Calculated properties

Formula	System	Theory	Remark	Energy difference from the polar Pca2_1 phase, E − E(Pca2_1) [meV per formula unit]
Pbca-phase ZrO2:Sn (Sn on 6.25% of cation sites) containing uncompensated vacancies on 3.12% of O sites	cell and ions relaxed to zero stress, single Zr30Sn2O62 SQS cell	r2SCAN+rVV10	not checked against measurements	-8.4